Calculated properties

Ti6TaCo5 (space group Immm) by DFT (r2SCAN) → Ti 3d orbital occupancy per atom 2.9, centre of gravity of the occupied Ti 3d states with respect to the Fermi energy -1.98 eV, Ta 5d orbital occupancy per atom 4.5, centre of gravity of the occupied Ta 5d states with respect to the Fermi energy -1.56 eV, Co 3d orbital occupancy per atom 7.8, centre of gravity of the occupied Co 3d states with respect to the Fermi energy -2.39 eV
Gd5Sn4 (space group Pnma) by DFT (r2SCAN) → ΔE$_f$ -0.85 eV per atom
Mg$_3$Ir$_4$Ga$_4$ (space group Immm, orthorhombic) by DFT (r2SCAN) → reflectance (λ = 450 nm) 54 %, reflectance (λ = 550 nm) 56 %, reflectance (λ = 633 nm) 57 %, reflectance (λ = 650 nm) 57 %
Y$_3$Sc$_4$ (space group C2/m, monoclinic) by DFT (r2SCAN) → Y 4d orbital occupancy per atom 2.3, centre of gravity of the occupied Y 4d states with respect to the Fermi energy -1.00 eV, Sc 3d orbital occupancy per atom 1.7, centre of gravity of the occupied Sc 3d states with respect to the Fermi energy -0.83 eV
FrIrTeO$_6$ (space group Imma, orthorhombic) by DFT (r2SCAN) → net magnetization 0.00 Bohr magnetons per atom
Tl$_3$MoF$_7$ (space group Cm, monoclinic) by r2SCAN+U → net magnetization 0.18 Bohr magnetons per atom
Y2MgHfO6 (space group R3) by DFT (r2SCAN) → theoretical dE_g^dir/d ln V -0.55 eV, bulk modulus −V(∂P/∂V) 131 GPa
Ag2CuPSe4 (space group I-4) by DFT (r2SCAN) → band gap pressure coefficient 40.4 meV/GPa, theoretical band-gap deformation potential dE_g/d ln V -2.32 eV, theoretical dE_g^dir/d ln V -2.32 eV, bulk modulus −V(∂P/∂V) 57.5 GPa